Simulation summary

Crystal; Space group; Case; Theory; Remark; Result; measured
cubic CaRuO3; -; -; GGA-PBE; -; "density 5.236 g/cm³; mean distance to the nearest neighbour 2.119 Å; lattice constant a 3.914 Å; mean distance from the Ca site to its 12 nearest neighbours 2.768 Å"; -
SnSi7; Pm; -; LAK; -; volume 22.2 Å³ per atom; -
Pb3SSeTe; Cm; -; PET-OMAD-S (machine-learned potential); -; formation energy -0.45 eV per atom; -
YGaN2; P3m1, trigonal; -; GGA-PBEsol; -; formation energy -0.91 eV per atom; -
WMoS2Se2; P3m1; -; PBE+D3(BJ); -; hole mass (harmonic mean over directions) 0.804 m_e; -
Sr2HfZrO6; Fm-3m; -; r²SCAN; -; electron effective mass 0.51 electron masses; -
Bi2Te3; -; 2D sheet; GGA-PBEsol; -; ionization energy 5.34 eV; -
Hf2SiC3; Cm; -; PET-OMat-S (machine-learned potential); without LO-TO splitting; highest zone-center phonon 972 cm⁻¹; -
zinc-blende ZnSe; -; -0.5% biaxial strain in the (001) plane; GGA-PBE; doubtful; mean in-plane stress, positive in tension -0.369 GPa; -
Zn2SSe; P3m1, trigonal; -1.5% uniaxial strain along [0001]; HSE06@PBE; -; calculated smallest direct gap 2.710 eV; -
Ge5Si2C; P3m1, trigonal; +0.5% biaxial strain in the (0001) plane; LDA; -; volume 19.0 Å³ per atom; -
CsCl; Pm-3m, cubic; -4.5% biaxial strain in the (110) plane; GW (G0W0 from LDA); -; calculated smallest direct gap 7.450 eV; unstrained CsCl (CsCl type, Pm-3m): band gap = 8.3 eV (mostly low-temperature values)